Computed values

Task: estimate the r2SCAN meta-GGA result for the (001) surface of Sr3Ca5Mn8O24 (Pm).
Answer: E_surf 1.35 J/m2

Task: estimate the r2SCAN meta-GGA result for Au₄TiLa₂O₂ (P1̄, No. 2).
Answer: average volume per atom 18.7 Å^3/atom

Q: What does r²SCAN+DMFT on the frontier bands at 600 K give for alpha-VSr₂O₄ (I4/mmm, No. 139) (bands: r2scan, kelvin: 600)?
A: The instantaneous m_loc along one axis (DMFT, frontier bands) is 0.99 Bohr magnetons.

Q: What does HSE06 hybrid DFT give for Be₄BP (I4₁/amd, No. 141)?
A: The calculated min. direct gap is 0.13 eV.

Task: estimate the r2SCAN meta-GGA result for Co₂FeMnY₂Si₄ (P4̄m2, No. 115) (remark: the magnetic order is undecided).
Answer: largest atom-resolved magnetic moment 2.56 Bohr magnetons, μ0M 0.00 T, modulus of the electron spin polarization P(EF) 0.00 % and ferromagnetic stabilization energy relative to the lowest competing magnetic order -4 meV per magnetic atom

Q: What does r²SCAN+U+rVV10 give for VSnF₄ (P2₁/c, No. 14)?
A: The ΔHf is -2.70 eV atom⁻¹.

Task: estimate the r2SCAN meta-GGA result for AlGaCo (Cmcm, No. 63).
Answer: largest atom-resolved magnetic moment 0.56 Bohr magnetons, μ0M 0.00 T and modulus of the electron spin polarization P(EF) 0.00 %

Task: estimate the r²SCAN+U result for spessartine garnet Al₂Mn₃Si₃O₁₂.
Answer: crystal density 4.19 g cm⁻³ and formation energy ΔEcp relative to the most competing phases -19 meV atom⁻¹
In experiments on it, the density is 4.15 g/cm³ (spessartine garnet).